r²SCAN predicts that silver tin selenide (AgSn$_2$Se$_3$) (Immm) has a compression modulus of 61 GPa.

r²SCAN predicts that BaAu9Bi2 (R-3m) has a reflectance trough wavelength of 460 nm and a minimum reflectance of the dip of 51 %.

r²SCAN gives La$_3$Mo$_4$O$_{16}$F (P$\bar{1}$) a compression modulus of 64 GPa.

r²SCAN+rVV10 gives C2H5KN3O4PS (P-1) a K-site V$_{zz}$ of -1.47 ×10²¹ V/m², an asymmetry parameter of the electric field gradient at K of 0.41, a K quadrupolar coupling magnitude of 2.14 MHz, a highest NQR transition frequency for K of 1.10 MHz, a P-site V$_{zz}$ of -4.99 ×10²¹ V/m² and an asymmetry parameter of the electric field gradient at P of 0.88.